DFT results

TiSi [Cmmm], +1.5% biaxial strain in the (001) plane; DFT (PBEsol); cell volume per atom 14 Å³ per atom